DFT results

silicon, Fe_Si, charge +1, spin 3/2, about Cs symmetry, nucleus: Si with 4 Si at 2.32 to 2.36 Å, 3.95 Å from the atom with the most spin, mean of 2 alike / r²SCAN on HSE06 geometries (remark: not fully relaxed; another electronic state than HSE06's; may be spin-contaminated; sensitive to the k-mesh) / net spin on the atom (in its Voronoi cell): 0.025 electrons